Calculated properties

Calculations on antimony-doped TiO2 (anatase) with titanium vacancies (Ti sites per 16 f.u.: 4 substituted, 1 empty) (lowest arrangement found, stress-free, space group P1) with r²SCAN+rVV10 (remark: not checked against measurements) yield a shortest lattice constant of 3.812 Å, a middle lattice constant of 3.839 Å, a longest lattice constant of 9.604 Å, a volume per formula unit of 35.13 Å³ and a largest displacement from an ideal site of 0.39 Å.